DFT results

rutile hafnium(IV) oxide, neutral hafnium monovacancy, 24 atoms/cell / LAK / total magnetic moment per cell: 4.001 μ_B / max. atomic spin moment m<sub>s</sub>: 0.652 μ_B
CdSnS<sub>3</sub> (R-3, rhombohedral), thallium at the cadmium position, substitution level 1/6 / B3LYP (remark: doubtful) / total magnetic moment per cell: 0.500 μ_B / max. atomic spin moment m<sub>s</sub>: 0.132 μ_B
SrLa<sub>2</sub>S<sub>2</sub>Se<sub>2</sub> (Cc, monoclinic), phosphorus at the sulfur position (site 1 of 2), x_P = 25% / revPBE (remark: doubtful: the moment doesn't fit the electron count, so bands are partly filled on this k-mesh) / total magnetic moment per cell: 0.500 μ_B / max. atomic spin moment m<sub>s</sub>: 0.178 μ_B
TiSiC<sub>2</sub> (P3m1, trigonal), nitrogen at the carbon position (site 4 of 6), substitution level 1/18 / HSEsol / total magnetic moment per cell: 1 μ_B / max. atomic spin moment m<sub>s</sub>: 0.119 μ_B
erniggliite (Tl<sub>2</sub>As<sub>2</sub>SnS<sub>6</sub>), neutral sulfur antisite on the thallium site, 33 atoms/cell / DFT (PBE) / total magnetic moment per cell: 0.999 μ_B / max. atomic spin moment m<sub>s</sub>: 0.273 μ_B
GaAl3O6 (R3), neutral Al vacancy (site 1 of 3), 40-atom cell / DFT-LDA / total magnetic moment per cell: 3 μ_B / max. atomic spin moment m<sub>s</sub>: 0.368 μ_B
Al5BP6 (Cm), neutral H interstitial, 36-atom cell / DFT (PBE) / total magnetic moment per cell: 1 μ_B / max. atomic spin moment m<sub>s</sub>: 0.219 μ_B
InGaAlP<sub>3</sub> (Cm, monoclinic), neutral gallium monovacancy, 36 atoms/cell / DFT (PBE) (remark: doubtful: the moment doesn't fit the electron count, so bands are partly filled on this k-mesh) / total magnetic moment per cell: 1.332 μ_B / max. atomic spin moment m<sub>s</sub>: 0.211 μ_B
Mg<sub>2</sub>VBr<sub>6</sub> (P-31m, trigonal), selenium at the bromine position, x_Se = 16.7% / LAK / total magnetic moment per cell: 2 μ_B / max. atomic spin moment m<sub>s</sub>: 2.350 μ_B
YSc4N5 (C2/m), C substituting for N (next to 6 Sc), 1 in 15 / WC (remark: doubtful) / total magnetic moment per cell: 0.089 μ_B / max. atomic spin moment m<sub>s</sub>: 0.024 μ_B
lanthanum chromite (R-3c, No. 167), substitutional Ti impurity at the Cr site (Ti_Cr), 1-in-8 replacement / DFT (PBEsol) / total magnetic moment per cell: 1.998 μ_B / max. atomic spin moment m<sub>s</sub>: 2.574 μ_B
MoSSe (P3m1, trigonal), neutral molybdenum monovacancy (site 1 of 4), 36 atoms/cell / DFT-LDA (remark: doubtful) / total magnetic moment per cell: 0.000 μ_B
iron(III) oxyfluoride (FeOF) (Pmn2<sub>1</sub>, orthorhombic), neutral oxygen monovacancy, 24 atoms/cell / DFT (PBEsol) / total magnetic moment per cell: 0.084 μ_B / max. atomic spin moment m<sub>s</sub>: 3.249 μ_B
BiSbSTe2, neutral Sb-on-Te antisite (next to 2 Bi and 1 Sb) in a sheet, 20-atom cell / optB86b-vdW (remark: doubtful: the moment doesn't fit the electron count, so bands are partly filled on this k-mesh) / total magnetic moment per cell: 0.601 μ_B / max. atomic spin moment m<sub>s</sub>: 0.046 μ_B
AlBAsSb (R3m, rhombohedral), neutral arsenic monovacancy, 28 atoms/cell / vdW-DF-C09 / total magnetic moment per cell: 0.957 μ_B / max. atomic spin moment m<sub>s</sub>: 0.395 μ_B
CoCuAl (F-43m), Mn substituting for Cu, 1 in 8 / DFT (PBEsol) (remark: doubtful) / total magnetic moment per cell: 5.361 μ_B